Computed values

InGaZnO4 in a low-density amorphous state at 4.75 g/cm³, O atom (bonded to 2 Ga and 1 Zn; 3.71 Å from the defect) at interstitial H (charge +1; as a hydroxyl; nearest metals Ga at 2.4 Å, In at 2.7 Å, Ga at 3.3 Å, Zn at 3.5 Å and Ga at 3.7 Å) | LAK on r²SCAN geometries (remark: such values missed their lab check; a learned potential made the glass) | quadrupole coupling C_Q of ¹⁷O: 4.92 MHz